Cd4SnS4Se (No. 160) by r²SCAN -> N(E) within ~0.4 eV of EF 0.074 states/eV per atom
WMoRu4Ir2 (Amm2) by HSE -> N(E) within ~0.4 eV of EF 0.414 states/eV per atom
Co7Pd2Ni (No. 156) by LDA -> N(E) within ~0.4 eV of EF 0.982 states/eV per atom, near-EF spin polarization -61.07 %, largest local magnetic moment (spin contribution) 1.811 Bohr magnetons
Rb2LaOsO6 (No. 225), zirconium on the lanthanum site, 1-in-4 replacement by AM05 -> N(E) within ~0.4 eV of EF 0.477 states/eV per atom
L12 Pt3Sn (No. 221), antimony on the tin site, 1-in-8 replacement by r²SCAN-L -> N(E) within ~0.4 eV of EF 0.331 states/eV per atom
A15 Ti3Ir, scandium on the titanium site, 1-in-24 replacement by GGA-PBEsol (remark: doubtful: the average over energy may be far from the value at the Fermi level itself, and can even change the other way) -> N(E) within ~0.4 eV of EF 1.330 states/eV per atom
LaGa2 (Fd-3m), Pb substituting for Ga, 25% Pb by r²SCAN -> N(E) within ~0.4 eV of EF 0.479 states/eV per atom
1T-titanium(IV) selenide, tin on the selenium site, 1-in-18 replacement by HSE -> N(E) within ~0.4 eV of EF 0.314 states/eV per atom